Calculated properties

We ran r2SCAN+rVV10 on a carbon-for-arsenic substitution in arsenic(III) selenide [C2/m] (at the 4i position with 3 Se nearest neighbours at 2.47 Å on average) and found that its distance from the C atom to its nearest neighbour, Se (charge +1) is 1.86 Å, its displacement of the C atom from the lattice site (charge +1) is 0.88 Å, its distance from the C atom to its nearest neighbour, Se (charge -1) is 1.84 Å and its displacement of the C atom from the lattice site (charge -1) is 1.29 Å. When interstitial C in alpha-GeSe [Pnma] is calculated with DD-RSH-CAM, the distance from the C atom to its nearest neighbour, Se (charge +2) is 1.94 Å, the distance from the C atom to its nearest neighbour, Se (charge +1) is 1.94 Å, the distance from the C atom to its nearest neighbour, Se (charge 0) is 1.93 Å and the distance from the C atom to its nearest neighbour, Se (charge -2) is 1.92 Å.